Ta₂TlS₄ (space group Pmc2₁, orthorhombic) was studied in r2SCAN meta-GGA, where its formation energy per atom equals -1.16 eV atom⁻¹.